Calculated properties

compound	space group	case	functional	substitution energy [eV]
Sn6SiO8	I-4m2, No. 119	ruthenium replacing tin (Ru(Sn)), 1/12 substitution	SevenNet-l3i5 (machine-learned potential)	3.4